Computed values

Compound, Symmetry, System, Theory, Remark, Result
HfN, Fm-3m, "Cd migration by the vacancy mechanism, on Hf's site, paired with a vacancy of Hf", PBEsol on r²SCAN geometries, the same calculation in r2SCAN missed its lab check, Q at fixed vacancy concentration 4.33 eV
adsorbate-free W (110) facet, -, "surface W atom (bonded to 10 W, and to F and B of the adsorbate; 0.1 Å above the adsorbate-free surface's top heavy atom; one of 3 alike) beside intact adsorbed BF3, areal coverage of 0.88 per square nanometer", r²SCAN ΔSCF on r²SCAN+rVV10 geometries, "its lab check passed, but had no case like this", "W 4f7/2 binding energy (referenced to the Fermi level, calibrated to one measured line) 31.39 eV; XPS chemical shift of W 4f7/2 from the substrate component 0.00 eV; initial-state contribution to the substrate-referenced tungsten 4f7/2 binding-energy shift 0.17 eV; core-hole screening contribution to the W 4f7/2 BE shift relative to the substrate signal -0.17 eV"
Ti substituting for Ru at the coincidence interface of RuAl(110) with Si-terminated 3C-SiC(111), -, "one solute atom per 1.64 nm², matched at 13:20 surface cells, rotated by 16.1°, SiC strained by 0.8% and -1.3%", r²SCAN, "this method missed its lab check; an idealized interface, with no sites tried inside the SiC; the host has moments that may be an artifact", "Δ(2γ_int) per solute atom in the Rice-Wang model, solute on the RuAl fracture surface (negative = embrittling) -0.51 eV; ΔW_sep/A, solute on the RuAl fracture surface -0.05 J/m²"
GaInO₄Zn, P2/m, "defect pair of N incorporated on the O sublattice and Sn incorporated on the Ga sublattice, ordered cations, at the O site with nearest neighbours 2 Ga + 2 Zn (d_avg = 2.03 Å), spin moment 1 μB in the +3 charge state and 0 μB in the +2 charge state", HISS + one-dimensional multiphonon theory with HSE06 coupling, "one charge is never the lowest (negative U); the pair isn't bound at some charges; the repulsion is overstated; such values missed their lab check badly, and real capture can be far faster", "direct nonradiative multiphonon hole capture cross section at room temperature, initial charge state +2 6.9e-21 cm²"
Al₂AsSb, P4̄m2, "Re incorporated on the Al sublattice, ordered alloy", DD-RSH-CAM, a charge may not be stable, most positive stable charge state 2 e; q_min (lowest stable charge state) -1 e
amorphous In-Ga-Zn oxide (In:Ga:Zn = 2:3:1), -, "Ga atom (bonded to 5 O at 1.87 to 2.01 Å), defect-free, quenched sample 3", LAK on r²SCAN geometries, such values missed their lab check; a learned potential made the glass, gallium-71 quadrupolar coupling C_Q -7.6 MHz
"aqueous conversion of [Sn(C2H9N2)(OH)(H2O)3]²⁺ (roughly square pyramidal, singlet, ligand bound by 1 amine N, protonated at amine N) to [Sn(C2H8N2)(H2O)2]²⁺ (seesaw, singlet, ligand bound by 2 amine N)", -, "balanced by liquid water; ligand, in any protonation state: ethylenediamine", r²SCAN-D4/SMD//B3LYP-D4 with no outer waters, not checked against measurements, change in standard Gibbs free energy at 25 °C -12.8 kJ mol⁻¹
amorphous gallium zinc oxide with an atomic Ga:Zn ratio of 2:1, -, "Ga atom (bonded to 4 O and 1 H; to 4 O without the defect; 1.99 Å from the defect) at an O vacancy holding one H (charge +1; as H on metal; the missing O was bonded to 2 Ga and 1 Zn; nearest metals Ga at 1.6 Å, Zn at 2.4 Å, Ga at 2.4 Å, Ga at 3.1 Å and Ga at 3.1 Å)", r²SCAN, "not checked against measurements; a learned potential made the glass; without the cell's charged background, about 0.2 eV higher per unit of positive charge; with the core hole its sign may differ", Ga 1s BE shift (initial state only) vs. mean Ga BE of the defect-free film 0.10 eV; initial-state gallium 1s core-electron binding energy minus that of the same atom without the defect 0.42 eV
rutile O₂Sn, -, "Mo incorporated on the Sn sublattice, charge 0, spin 1, about C2h symmetry, nucleus: Sn with 6 O at 2.06 to 2.07 Å, 3.72 Å from the atom with the most spin, mean of 2 alike", r²SCAN on HSE06 geometries, the isotropic part lacks core polarization, isotropic ¹¹⁹Sn hyperfine coupling constant A_iso -113 MHz; anisotropic ¹¹⁹Sn hyperfine coupling constant b (A∥ = a + 2b) -2.31 MHz
"Al(CH₃)₂Cl* → Al(CH₃)Cl* + CH₃* on the (111) face of Al₃Sc, Al/Sc-terminated, with 7.7 Br nm⁻² preadsorbed", -, 1.16 nm² of surface per periodic cell, harmonic transition-state theory on r²SCAN+rVV10//rev-vdW-DF2, "the same calculation in rev-vdW-DF2 missed its lab check on clean surfaces' barriers; may be too fast, as any rise to the separated fragments isn't counted", log10 kf(200 °C) in s⁻¹ -8.1; log10 kf(300 °C) in s⁻¹ -5.0; log10 kf(400 °C) in s⁻¹ -2.7; decadic logarithm of the reactive sticking coefficient at 300 °C in the absence of blocking by the layer -17.4
C, Fd-3m, "Be on C's site next to Sn on C's site, in its lowest form at each charge", HSE, -, "defect level E(+1/0) − Ev, hydrostatic strain with ΔV/V₀ = -1.5% 0.467 eV; defect level E(+1/0) − Ev, hydrostatic strain with ΔV/V₀ = +1.5% 0.430 eV; thermodynamic transition level +1/0 above the valence band edge for -2% biaxial strain on (001), in the most stable defect orientation 0.418 eV; thermodynamic transition level +1/0 above the valence band edge for +2% biaxial strain on (001), in the most stable defect orientation 0.206 eV; CTL (+1/0) from the valence band edge at -1% strain, [110] uniaxial loading, most favourable orientation 0.413 eV; CTL (+1/0) from the valence band edge at +1% strain, [110] uniaxial loading, most favourable orientation 0.411 eV"
monoclinic HfO2, P21/c, "Mg on Hf's site next to Si on Hf's site, charge -1, spin 1/2, about C1 symmetry, nucleus: Hf with 7 O at 2.06 to 2.24 Å, 3.06 Å from the atom with the most spin", HSE, this charge is never the stable one; the isotropic part lacks core polarization, ¹⁷⁷Hf isotropic hyperfine parameter a_iso -8.89 MHz; axial part (A∥ − A_iso)/2 of the ¹⁷⁷Hf hyperfine tensor -0.42 MHz